Calculated properties

In2Al3P5 (indium aluminum phosphide) (No. 44), (100) slab, 4.0 Å thick by RPBE+D3(BJ) → ionization potential 5.81 eV